{"compound": "GaAlAs2", "space_group": "C2", "system": "(100) surface, 8.1 Å film", "method": "LDA", "calculated smallest direct gap [eV]": 1.167}
{"compound": "Zn₆SSe₅", "space_group": "Cm, no. 8", "system": "(010) slab, 18.1 Å film", "method": "HSE06@PBE", "calculated smallest direct gap [eV]": 2.524}